{"compound": "gallium(III) nitride (GaN)", "system": "Fe_Ga-Mg_Ga, charge 0, spin 2, about Cs symmetry, nucleus: Ga with 4 N at 1.94 to 1.96 Å, 3.21 Å from the atom with the most spin, mean of 2 alike", "method": "DD-PBE0 on HSE06 geometries", "quadrupole coupling eQVzz/h of ⁶⁹Ga [MHz]": 8.07, "net spin on the atom (in its Voronoi cell) [electrons]": 0.012}